Computed values

When interstitial H in rhombohedral LaAlO3 (R-3c) (with the pure elements as reservoirs) is calculated with DFT-HSE06 (remark: a lower state may be missing; not checked against measurements), the defect formation energy at mid-gap is 1.04 eV, the stable charge state q at midgap E_F is 1 e and the E_form at the VBM (q = +1) is -1.67 eV.